According to r2SCAN, Ba2Cu3O5 [Cmmm] has an elastic stiffness constant C11 of 217 GPa, an elastic stiffness constant C12 of 111 GPa, an elastic stiffness constant C13 of 47.5 GPa, an elastic stiffness constant C22 of 243 GPa, an elastic stiffness constant C23 of 52.4 GPa and an elastic stiffness constant C33 of 131 GPa.